DFT results

a model fitted to full electron-phonon transport (PBEsol, on bands fitted to HSE06's) predicts that Al$_2$Zn$_2$S$_5$ (C2, #5) (carriers: electrons) has a maximum n-type power factor of 8.7 μW/(cm K²).

r2SCAN+rVV10 gives Ga$_2$Mg$_2$Se$_5$ (P$\bar{3}$m1, #164) a B$_0$ of 40 GPa.

r2SCAN+rVV10 predicts that the (101) surface of HgCd2S3 (Cc) has an E$_{surf}$ of 0.51 J/m².

r2SCAN+rVV10, from the Fermi surface predicts that Zr$_5$Ge$_2$Bi$_2$ (Cmce, #64) has a direction-averaged plasma frequency of 1.93 eV.

r2SCAN predicts that HfBa$_6$O$_8$ (Fm$\bar{3}$m, #225) has a magnetic moment per atom of 0.00 Bohr magnetons per atom.

r2SCAN+U predicts that Li2Cu2MgSi4O12 (P-1) has a maximum local magnetic moment of 0.73 μ_B, a magnetization of 0.00 T and an E(lowest non-FM order) − E(FM) of -3 meV per magnetic atom.

lattice dynamics at Γ (perturbation theory in HSE06, with r2SCAN's k-mesh correction) predicts that MgZn4O5 (C2/m) has a frequency of the lowest-lying optic mode at the zone centre of 128 cm^-1 and a highest Γ-point phonon frequency without LO–TO splitting of 540 cm^-1.

r2SCAN predicts that the (011) surface of BaH(OH) (Pnma) has an IP of 4.37 eV.

r2SCANh, of the electrons alone, at long wavelengths gives SnIn$_2$O$_5$ (Cmcm, #63) an optical anisotropy Δn of 0.049 and an index of refraction (n) of 1.917.

r2SCAN predicts that HfZnN$_2$ (P3m1, #156) has a ρ$_{calc}$ of 9.37 g/cm3, a decomposition energy ΔE$_d$ (compound minus competing phases) of -69 meV/atom and an atomisation energy per atom of 5.53 eV atom⁻¹.

PBEsol predicts that La$_4$SbTe$_2$ (I$\bar{4}$2d, #122) has a modulus of elasticity in shear of 34 GPa and an elastic modulus (E) of 87 GPa.

r2SCAN gives ScLaTeO$_6$ (P$\bar{3}$1c, #163) a ΔE$_f$ of -2.71 eV atom⁻¹.